formula, space group, method, remark, elastic stiffness c11 [GPa], elastic stiffness c12 [GPa], elastic stiffness c13 [GPa], elastic stiffness c33 [GPa], elastic stiffness c44 [GPa]
calcium indate, #139, PBEsol, doubtful: the cell is unstable against strain in DFT, 237.8, 43.44, 87.00, 335.9, -10.09